Compound	Space group	Functional	Remark	ΔE_mix vs. P3m1 GaSF and P3m1 AlSF [meV per atom]
AlGaS2F2	Pm	HISS	doubtful: it includes the strain energy of another functional's geometry	0.361